First-principles data

We ran r2SCAN on half-Heusler ScAuSn in F-43m (at 300 K) and found that its frequency ω at which the normalized cumulative κ_L of 100 nm grains reaches 50% is 61 cm-1 and its frequency ω at which the normalized cumulative κ_L of 100 nm grains reaches 90% is 136 cm-1.

We ran r²SCAN+U+rVV10 on CsCoCl3 (cesium cobalt trichloride) in P6_3/mmc (at 300 K) and found that its frequency ω at which the normalized cumulative κ_L of 100 nm grains reaches 50% is 61 cm-1 and its frequency ω at which the normalized cumulative κ_L of 100 nm grains reaches 90% is 168 cm-1.

When Mg3SeO6 in R-3 (at 300 K) is calculated with r2SCAN, the frequency ω at which the normalized cumulative κ_L of 100 nm grains reaches 50% is 121 cm-1 and the frequency ω at which the normalized cumulative κ_L of 100 nm grains reaches 90% is 223 cm-1.

We ran r2SCAN on Cu4 P10 Sn1 in R3m (at 600 K) and found that its frequency ω at which the normalized cumulative κ_L of 100 nm grains reaches 50% is 126 cm-1 and its frequency ω at which the normalized cumulative κ_L of 100 nm grains reaches 90% is 180 cm-1.

We ran r2SCAN on Cu1 Mg4 O5 in C2/m (at 300 K) and found that its frequency ω at which the normalized cumulative κ_L of 100 nm grains reaches 50% is 172 cm-1 and its frequency ω at which the normalized cumulative κ_L of 100 nm grains reaches 90% is 400 cm-1.

When delta′-NbN in P63/mmc (at 300 K) is calculated with r2SCAN, the frequency ω at which the normalized cumulative κ_L of 100 nm grains reaches 50% is 193 cm-1 and the frequency ω at which the normalized cumulative κ_L of 100 nm grains reaches 90% is 262 cm-1.

When Sr2CaP2 in Cmc21 (at 600 K) is calculated with r²SCAN+rVV10, the frequency ω at which the normalized cumulative κ_L of 100 nm grains reaches 50% is 45 cm-1 and the frequency ω at which the normalized cumulative κ_L of 100 nm grains reaches 90% is 168 cm-1.

When Ba5SeS4 in Immm (at 300 K) is calculated with r²SCAN+rVV10, the frequency ω at which the normalized cumulative κ_L of 100 nm grains reaches 50% is 56 cm-1 and the frequency ω at which the normalized cumulative κ_L of 100 nm grains reaches 90% is 104 cm-1.

When Ga1 Ir2 Sb1 Ta2 in I-42d (at 300 K) is calculated with r2SCAN, the frequency ω at which the normalized cumulative κ_L of 100 nm grains reaches 50% is 89 cm-1 and the frequency ω at which the normalized cumulative κ_L of 100 nm grains reaches 90% is 149 cm-1.

We ran r2SCAN on CaMg3O4 in Pmmm (at 600 K) and found that its frequency ω at which the normalized cumulative κ_L of 100 nm grains reaches 50% is 144 cm-1 and its frequency ω at which the normalized cumulative κ_L of 100 nm grains reaches 90% is 422 cm-1.

When In2 S5 Zn2 in P6_3mc (at 600 K) is calculated with r²SCAN+rVV10, the frequency ω at which the normalized cumulative κ_L of 100 nm grains reaches 50% is 58 cm-1 and the frequency ω at which the normalized cumulative κ_L of 100 nm grains reaches 90% is 112 cm-1.

We ran r2SCAN on La3 O6 Sc1 in R-3 (at 300 K) and found that its frequency ω at which the normalized cumulative κ_L of 100 nm grains reaches 50% is 58 cm-1 and its frequency ω at which the normalized cumulative κ_L of 100 nm grains reaches 90% is 146 cm-1.

When Cd1 N2 Si1 in I-42d (at 600 K) is calculated with r2SCAN, the frequency ω at which the normalized cumulative κ_L of 100 nm grains reaches 50% is 86 cm-1 and the frequency ω at which the normalized cumulative κ_L of 100 nm grains reaches 90% is 444 cm-1.

We ran r2SCAN on GdGaGe2O7 in P21/c (at 300 K) and found that its frequency ω at which the normalized cumulative κ_L of 100 nm grains reaches 50% is 61 cm-1 and its frequency ω at which the normalized cumulative κ_L of 100 nm grains reaches 90% is 175 cm-1.

We ran r²SCAN+U on Ca1 O7 P2 V1 in P-1 (at 600 K) and found that its frequency ω at which the normalized cumulative κ_L of 100 nm grains reaches 50% is 92 cm-1 and its frequency ω at which the normalized cumulative κ_L of 100 nm grains reaches 90% is 384 cm-1.

When Al1 Cu1 Se1 Te1 in Cc (at 600 K) is calculated with r2SCAN, the frequency ω at which the normalized cumulative κ_L of 100 nm grains reaches 50% is 42 cm-1 and the frequency ω at which the normalized cumulative κ_L of 100 nm grains reaches 90% is 104 cm-1.

When MnGeSe3 in R-3 (at 300 K) is calculated with r²SCAN+rVV10, the frequency ω at which the normalized cumulative κ_L of 100 nm grains reaches 50% is 49 cm-1 and the frequency ω at which the normalized cumulative κ_L of 100 nm grains reaches 90% is 92 cm-1.

We ran r²SCAN+rVV10 on Ag3 P2 Rb3 in R-3m (at 300 K) and found that its frequency ω at which the normalized cumulative κ_L of 100 nm grains reaches 50% is 35 cm-1 and its frequency ω at which the normalized cumulative κ_L of 100 nm grains reaches 90% is 89 cm-1.

When Sr2GdSbO6 in P21/c (at 300 K) is calculated with r2SCAN, the frequency ω at which the normalized cumulative κ_L of 100 nm grains reaches 50% is 68 cm-1 and the frequency ω at which the normalized cumulative κ_L of 100 nm grains reaches 90% is 206 cm-1.

We ran r2SCAN on Ga3 In2 P3 S3 in Pmm2 (at 600 K) and found that its frequency ω at which the normalized cumulative κ_L of 100 nm grains reaches 50% is 67 cm-1 and its frequency ω at which the normalized cumulative κ_L of 100 nm grains reaches 90% is 170 cm-1.

When MgGe(PO4)2 in C2/m (at 600 K) is calculated with r2SCAN, the frequency ω at which the normalized cumulative κ_L of 100 nm grains reaches 50% is 128 cm-1 and the frequency ω at which the normalized cumulative κ_L of 100 nm grains reaches 90% is 360 cm-1.

When Mn1 Te3 Y1 in P2_1/m (at 300 K) is calculated with r²SCAN+rVV10, the frequency ω at which the normalized cumulative κ_L of 100 nm grains reaches 50% is 45 cm-1 and the frequency ω at which the normalized cumulative κ_L of 100 nm grains reaches 90% is 98 cm-1.

When Mg1 O4 Sc2 in Fd-3m (at 600 K) is calculated with r2SCAN, the frequency ω at which the normalized cumulative κ_L of 100 nm grains reaches 50% is 117 cm-1 and the frequency ω at which the normalized cumulative κ_L of 100 nm grains reaches 90% is 325 cm-1.

We ran r²SCAN+U on Mg1 Mn1 O4 Sn1 in Imma (at 300 K) and found that its frequency ω at which the normalized cumulative κ_L of 100 nm grains reaches 50% is 89 cm-1 and its frequency ω at which the normalized cumulative κ_L of 100 nm grains reaches 90% is 253 cm-1.

When Ba2 Cl2 Co1 O6 Se2 in Pnnm (at 300 K) is calculated with r²SCAN+U, the frequency ω at which the normalized cumulative κ_L of 100 nm grains reaches 50% is 51 cm-1 and the frequency ω at which the normalized cumulative κ_L of 100 nm grains reaches 90% is 231 cm-1.

When ordered Hg0.25Zn0.75S in P-43m (at 300 K) is calculated with r2SCAN, the frequency ω at which the normalized cumulative κ_L of 100 nm grains reaches 50% is 77 cm-1 and the frequency ω at which the normalized cumulative κ_L of 100 nm grains reaches 90% is 142 cm-1.

We ran r2SCAN on Be3 Cl1 Li4 O12 P3 in P-43n (at 600 K) and found that its frequency ω at which the normalized cumulative κ_L of 100 nm grains reaches 50% is 81 cm-1 and its frequency ω at which the normalized cumulative κ_L of 100 nm grains reaches 90% is 228 cm-1.

We ran r²SCAN+U on Al1 Ga2 O6 V1 in C2/c (at 300 K) and found that its frequency ω at which the normalized cumulative κ_L of 100 nm grains reaches 50% is 108 cm-1 and its frequency ω at which the normalized cumulative κ_L of 100 nm grains reaches 90% is 279 cm-1.

When Al1 As1 Se1 Si1 in P3m1 (at 600 K) is calculated with r²SCAN+rVV10, the frequency ω at which the normalized cumulative κ_L of 100 nm grains reaches 50% is 86 cm-1 and the frequency ω at which the normalized cumulative κ_L of 100 nm grains reaches 90% is 136 cm-1.

We ran r2SCAN on La2MgPdO6 in P21/c (at 600 K) and found that its frequency ω at which the normalized cumulative κ_L of 100 nm grains reaches 50% is 62 cm-1 and its frequency ω at which the normalized cumulative κ_L of 100 nm grains reaches 90% is 317 cm-1.

We ran r²SCAN+rVV10 on Ge1 In2 Se1 in I-42d (at 600 K) and found that its frequency ω at which the normalized cumulative κ_L of 100 nm grains reaches 50% is 39 cm-1 and its frequency ω at which the normalized cumulative κ_L of 100 nm grains reaches 90% is 92 cm-1.

When half-Heusler TaCoSn in F-43m (at 300 K) is calculated with r2SCAN, the frequency ω at which the normalized cumulative κ_L of 100 nm grains reaches 50% is 103 cm-1 and the frequency ω at which the normalized cumulative κ_L of 100 nm grains reaches 90% is 170 cm-1.